First-principles data

Calculations on Cs2PbO3 (Cmcm, No. 63) with SevenNet-0 (machine-learned potential) yield a heat of formation of -1.23 eV/atom. Calculations on the (010) face of PtNiSi2 (Pmc2_1, No. 26) (17.6 Å film) with DFT-PBEsol yield a WF of 4.68 eV.